Simulation summary

r2SCAN ΔSCF on r2SCAN+rVV10 geometries gives a surface W atom (bonded to H and 10 W; level with the adsorbate-free surface's top heavy atom; one of 2 alike) beside reacted PH3 (split into HP (on W) and 2 × H (on W)) on clean W(110) surface (surface coverage 0.88 nm⁻²) (remark: its lab check passed, but had no case like this; other products may be lower) a core-level W 4f7/2 binding energy (from the Fermi level, calibrated to one measured line) of 31.21 eV, a core-level W 4f7/2 binding-energy shift (relative to the substrate's own line) of -0.19 eV, an initial-state part of the W 4f7/2 shift (relative to the substrate's own line) of -0.05 eV and a final-state (screening) part of the W 4f7/2 shift (relative to the substrate's own line) of -0.14 eV.